Crystal, System, Method, Remark, Result
"hydroxylated m-HfO2(-111) (2.3 terminal OH/nm², 2.3 bridging OH/nm²)", "tetrakis(dimethylamido)hafnium adsorbed on a full inhibitor layer of aniline (bound by aniline + OH* → C6H6N* + H2O; 4.6 per nm²), less one molecule per cell,, 1.31 nm² slab cell, gas phase at 10 Pa", transition-state theory on optB88-vdW//r2SCAN+rVV10, not checked against measurements; with estimated vibrations, "log10 of the equilibrium fractional coverage of the molecular (non-dissociated) precursor state at 250 °C, ignoring its reactions -6.9"
Cu(100) (clean surface), "MoCl5 adsorbed on a full inhibitor layer of butanethiol (bound by BuSH → C4H9S* + ½ H2; 5.9 per nm²), less one molecule per cell,, 1.01 nm² slab cell, gas phase at 10 Pa", transition-state theory on optB88-vdW//r2SCAN+rVV10, "not checked against measurements; it binds more strongly between the inhibitors; the adsorbed precursor is ionized, so this holds only at about one per cell; the reference layer relaxed to a lower form; with estimated vibrations", "log10 of the equilibrium fractional coverage of the molecular (non-dissociated) precursor state at 400 °C, ignoring its reactions -0.5"
"amorphous WO3 with 4.1 OH per nm² (a model of tungsten's native oxide), carrying the product of MoO2(acac)2 → MoO2(acac)* + acac*", "H2 adsorbed, 1.46 nm² cell, gas at 10 Pa", transition-state theory on r2SCAN+rVV10, not checked against measurements; one patch of a glass that a learned potential made; the precursor's own reaction is doubtful, "log10 of the equilibrium fractional coverage of the molecular (non-dissociated) precursor state at 250 °C, ignoring its reactions -7.6"
clean TiN (100) facet, "bis(ethylcyclopentadienyl)ruthenium adsorbed on a full inhibitor layer of pentanenitrile (bound by BuCN → C5H8N* + ½ H2; 2.8 per nm²), less one molecule per cell,, 1.78 nm² slab cell, gas phase at 10 Pa", transition-state theory on rev-vdW-DF2//r2SCAN+rVV10, not checked against measurements; its electronic state is in doubt; with estimated vibrations, "log10 of the equilibrium fractional coverage of the molecular (non-dissociated) precursor state at 250 °C, ignoring its reactions -3.1"
(101) surface of α-cristobalite SiO2 with 4.9 single Si-OH groups per nm², "HfCl4 adsorbed on a full inhibitor layer of (dimethylamino)trimethylsilane (bound by SiMe3(NMe2) + H* → SiC3H9* + C2H7N; 2.5 per nm²), 1.63 nm² slab cell, gas phase at 10 Pa", transition-state theory on optB88-vdW//r2SCAN+rVV10, not checked against measurements; with estimated vibrations, "log10 of the equilibrium fractional coverage of the molecular (non-dissociated) precursor state at 250 °C, ignoring its reactions -8.6"
Ru(10-10) (clean surface), "MoO2Cl2 adsorbed on a full inhibitor layer of aniline (bound by aniline → C6H6N* + ½ H2; 3.3 per nm²), 0.92 nm² slab cell, gas phase at 10 Pa", transition-state theory on r2SCAN+rVV10, "not checked against measurements; r2SCAN+rVV10's magnetism here may be an artefact; the inhibitors move aside, over an unknown barrier; with estimated vibrations", "log10 of the equilibrium fractional coverage of the molecular (non-dissociated) precursor state at 400 °C, ignoring its reactions -5.8"
Mo(110) (clean surface), "MoF6 adsorbed on a full inhibitor layer of trimethoxy(propyl)silane (bound by Si(nPr)(OMe)3 → SiC5H13O2* + CH2O* + ½ H2; 2.0 per nm²), less one molecule per cell,, 1.54 nm² slab cell, gas phase at 10 Pa", transition-state theory on rev-vdW-DF2//r2SCAN+rVV10, not checked against measurements; the reference layer relaxed to a lower form; with estimated vibrations, "log10 of the equilibrium fractional coverage of the molecular (non-dissociated) precursor state at 400 °C, ignoring its reactions 0.0"
bare W(110), "tricarbonyl(cycloheptatriene)molybdenum adsorbed on a full inhibitor layer of butanethiol (bound by BuSH → C4H9S* + ½ H2; 6.1 per nm²), 1.48 nm² cell, gas at 10 Pa", transition-state theory on rev-vdW-DF2//r2SCAN+rVV10, not checked against measurements; its electronic state is in doubt; with estimated vibrations, "log10 of the equilibrium fractional coverage of the molecular (non-dissociated) precursor state at 250 °C, ignoring its reactions -11.2"
amorphous MoO3 with 4.1 OH per nm² (a model of molybdenum's native oxide), "bis(ethylcyclopentadienyl)ruthenium adsorbed on a full inhibitor layer of 3-hexyne (bound by hexyne + H* → C6H11*; 2.7 per nm²), less one molecule per cell,, 1.46 nm² cell, gas at 10 Pa", transition-state theory on HSE06-D3(BJ)//r2SCAN+rVV10, not checked against measurements; one patch of a glass that a learned potential made; with estimated vibrations, "log10 of the equilibrium fractional coverage of the molecular (non-dissociated) precursor state at 250 °C, ignoring its reactions -7.1"
Pt(111) (clean surface), "HfCl4 adsorbed on a full inhibitor layer of pyridine (bound by pyridine → C5H4N* + ½ H2; 4.2 per nm²), less one molecule per cell,, 1.67 nm² slab cell, gas phase at 10 Pa", transition-state theory on rev-vdW-DF2//r2SCAN+rVV10, not checked against measurements; it binds more strongly between the inhibitors; rates may be too high at low temperature; with estimated vibrations, "log10 of the equilibrium fractional coverage of the molecular (non-dissociated) precursor state at 250 °C, ignoring its reactions -7.0"
a-Si3N4 with 4.3 NH2/nm² and 4.3 NH/nm², "tetrakis(dimethylamido)hafnium adsorbed on a full inhibitor layer of benzoic acid (bound by PhCOOH + NH2* → C7H5O2* + NH3; 4.3 per nm²), 1.16 nm² slab cell, gas phase at 10 Pa", transition-state theory on optB88-vdW//r2SCAN+rVV10, not checked against measurements; one patch of a glass that a learned potential made; the slab has a lower form; with estimated vibrations, "log10 of the equilibrium fractional coverage of the molecular (non-dissociated) precursor state at 250 °C, ignoring its reactions -6.4"
amorphous Al2O3 surface with an OH density of 7.2 nm⁻², "bis(acetylacetonato)dioxomolybdenum adsorbed on a full inhibitor layer of bis(dimethylamino)dimethylsilane (bound by SiMe2(NMe2)2 + H* → SiC4H12N* + C2H7N; 1.8 per nm²), less one molecule per cell,, 1.11 nm² slab cell, gas phase at 10 Pa", transition-state theory on r2SCAN+rVV10, not checked against measurements; crowded by its periodic images; one patch of a glass that a learned potential made; the slab has a lower form; with estimated vibrations, "log10 of the equilibrium fractional coverage of the molecular (non-dissociated) precursor state at 250 °C, ignoring its reactions 0.0"